DFT results

crystal & symmetry & theory & result \\
\hline
Zr(IO3)4 & P4/n & r²SCAN+rVV10 & magnitude of the I quadrupole coupling constant 926 MHz; position of the highest-frequency peak in the iodine NQR spectrum 275 MHz \\
AuCuS$_{4}$ & P2$_{1}$/m & DFT-HSE06 & computed energy gap 1.2 eV \\
C$_{12}$H$_{15}$NO & P2$_{1}$ & r²SCAN+rVV10 & shear modulus 5.3 GPa; Young modulus 13.9 GPa; Poisson's ratio (μ) 0.30; volumetric mass density 1.29 g/cc; bulk modulus −V(∂P/∂V) 11.5 GPa; A$_{U}$ 0.68 \\
AuPd$_{5}$Sn$_{3}$ & P6$_{3}$/mcm & DFT-r2SCAN & 5p-projected electron count per Sn site in the occupied bands 2.7; centre of gravity of the occupied Sn 5p states with respect to the Fermi energy -3.84 eV \\
Nb3Mo2Ru & P4/mmm & DFT-r2SCAN & g(E$_{F}$) 0.75 per eV per atom \\
AsC$_{2}$Nb$_{4}$Sn & P$\bar{6}$m2 & DFT-r2SCAN & mean atoms-in-molecules (AIM) charge on Nb 1.39 e; mean atoms-in-molecules (AIM) charge on Sn -0.67 e; mean atoms-in-molecules (AIM) charge on C -1.88 e; mean atoms-in-molecules (AIM) charge on As -1.12 e \\
B$_{3}$H$_{12}$Th & Fm$\bar{3}$c & DFT-r2SCAN & CIELAB lightness L* 20; a* 55; CIELAB b* (+ yellow, − blue) 0.00; C* value in CIELAB color space 55 \\
Mg2NiPd & P4/mmm & DFT-r2SCAN & R at λ = 450 nm 52 %; R at λ = 550 nm 57 %; R at λ = 633 nm 61 %; R at λ = 650 nm 62 % \\